bare W(110) surface, reaction [C2H3O2]* + Mo(cht)(CO)3 → [C2H3O2]Mo(cht)(CO)2* + CO (Mo(cht)(CO)3 = tricarbonyl(cycloheptatriene)molybdenum) at a full inhibitor layer of acetic acid (bound by AcOH → C2H3O2* + ½ H2; 7.4 per nm²), less one molecule per cell,, cell footprint 1.48 nm² by optB88-vdW//r2SCAN+rVV10 (remark: not checked against measurements; a lower path may exist; from a constrained structure, not a true saddle) -> energy of the transition state with respect to the separated reactants 1.72 eV, surface reaction barrier starting from the adsorbed state 2.37 eV
bare Cu(111) surface, reaction [CH3O3S]* + HfCl4 → Cl* + [CH3O3S]HfCl3* at a full inhibitor layer of methanesulfonic acid (bound by MeSO3H → CH3SO3* + ½ H2; 5.4 per nm²), cell footprint 1.48 nm² by r2SCAN+rVV10 (remark: not checked against measurements; the reference layer relaxed to a lower form) -> energy of the transition state with respect to the separated reactants 0.07 eV, surface reaction barrier starting from the adsorbed state 1.13 eV, reaction energy to the adsorbed products, relative to the separated reactants -1.67 eV
amorphous Al2O3 surface with an OH density of 7.2 nm⁻², reaction phenol → OPh* + H* (by O-H scission), cell footprint 1.11 nm² by HSE06-D3(BJ)//r2SCAN+rVV10 (remark: r2SCAN+rVV10 missed its lab check on barriers; a lower path may exist; one patch of a glass that a learned potential made; the slab has a lower form) -> energy of the transition state with respect to the separated reactants -0.52 eV
methylated amorphous SiO2 with 2.8 Si-CH3/nm² and 1.4 OH/nm² (model of SiOCH), reaction O-[C3H9Si]* + MoCl5 → O-MoCl4* + [C3H9Si]Cl at a full inhibitor layer of (dimethylamino)trimethylsilane (bound by SiMe3(NMe2) + H* → SiC3H9* + C2H7N; 0.7 per nm²), cell footprint 1.45 nm² by HSE06-D3(BJ)//r2SCAN+rVV10 (remark: not checked against measurements; one patch of a glass that a learned potential made; the slab may have a lower form) -> energy of the transition state with respect to the separated reactants 1.35 eV, surface reaction barrier starting from the adsorbed state 2.10 eV, reaction energy to the adsorbed products, relative to the separated reactants -0.80 eV, net reaction energy with reactants and products at infinite separation -0.22 eV
amorphous Si3N4 with 4.3 NH2 and 4.3 NH per nm², reaction N-H* + SiH(NMe2)3 → N-Si(NMe2)3* + H2 (SiH(NMe2)3 = tris(dimethylamino)silane), 1.16 nm² cell by rev-vdW-DF2//r2SCAN+rVV10 (remark: r2SCAN+rVV10 missed its lab check on barriers; its edge-sharing tetrahedra may be unusually reactive; one patch of a glass that a learned potential made; the slab has a lower form) -> energy of the transition state with respect to the separated reactants 1.14 eV
bare Ru(0001) surface, reaction Ru(dmbd)(CO)3 → Ru(dmbd)(CO)3* (between the inhibitors; Ru(dmbd)(CO)3 = tricarbonyl(2,3-dimethylbutadiene)ruthenium) at a full inhibitor layer of aniline (bound by aniline → C6H6N* + ½ H2; 1.9 per nm²), cell footprint 1.57 nm² by rev-vdW-DF2//r2SCAN+rVV10 (remark: not checked against measurements; the top may be a constrained point on the way into the layer) -> energy of the transition state with respect to the separated reactants -0.26 eV, surface reaction barrier starting from the adsorbed state 0.45 eV
bare Mo(110) surface, reaction MoO2Cl2 → MoOCl2* + O* at a full inhibitor layer of hexafluoroacetylacetone (enol) (bound by Hhfac → C5HO2F6* + ½ H2; 2.6 per nm²), cell footprint 1.54 nm² by optB88-vdW//r2SCAN+rVV10 (remark: not checked against measurements; other bonds change too; the inhibitors move aside, over an unknown barrier; the top may be a constrained point on the way into the layer) -> energy of the transition state with respect to the separated reactants 0.68 eV, shift of the transition-state energy by the inhibitor, inhibited less uninhibited surface, each at its best site 5.30 eV
bare (100) face of TiN, reaction [C4H9S]* + Hf(NMe2)4 → NMe2* + [C4H9S]Hf(NMe2)3 (Hf(NMe2)4 = tetrakis(dimethylamido)hafnium) at a full inhibitor layer of butanethiol (bound by BuSH → C4H9S* + ½ H2; 5.6 per nm²), cell footprint 1.78 nm² by optB88-vdW//r2SCAN+rVV10 (remark: not checked against measurements; from a constrained structure, not a true saddle; the reference layer relaxed to a lower form) -> energy of the transition state with respect to the separated reactants 6.37 eV
hydroxylated monoclinic ZrO2(-111), with 4.5 bridging OH per nm², reaction O-H* + Ru(tmm)(CO)3 → O-Ru(CO)3(tmm·H)* (Ru(tmm)(CO)3 = tricarbonyl(trimethylenemethane)ruthenium) at a full inhibitor layer of acetylacetone (enol) (bound by Hacac + OH* → C5H7O2* + H2O; 3.0 per nm²), 1.33 nm² cell by r2SCAN+rVV10 (remark: not checked against measurements; from a constrained structure, not a true saddle) -> energy of the transition state with respect to the separated reactants 2.95 eV, surface reaction barrier starting from the adsorbed state 3.42 eV, shift of the transition-state energy by the inhibitor, inhibited less uninhibited surface, each at its best site 2.72 eV
amorphous Si:H at 10 at.% H concentration (cell composition H12Si108), reaction Si-H + H2O → Si-OH + H2 of one molecule with one Si-H bond, at one 1.5 Å bond picked as typical, with the attacked Si bonded to 2 H and 2 Si, and the leaving H to 1 Si by r2SCAN on r2SCAN+rVV10 geometries (remark: barely checked against measurements; a learned potential made the glass; some cells of the glass have a lower form; probably about 0.2 eV too low, to judge by coupled cluster on molecules) -> transition state energy ETS (referenced to the free gas and pristine glass) 1.52 eV
amorphous TiO2, reaction Ti-O + NH3 → Ti-NH2 + H-O of one molecule with one Ti-O bond, at one 2.02 Å bond picked as typical, with the attacked Ti bonded to 6 O, and the leaving O to 3 Ti at angles of 109° and 129° to the bond by PBE0-D3(BJ) on r2SCAN+rVV10 geometries (remark: barely checked against measurements; a learned potential made the glass; other bonds change too; probably about 0.2 eV too low, to judge by coupled cluster on molecules; the search is unsure in glasses with a metal; the attacked bond doesn't fully break) -> transition state energy ETS (referenced to the free gas and pristine glass) 2.35 eV, activation energy Ea from the lowest-energy pre-reaction state at the bond 0.91 eV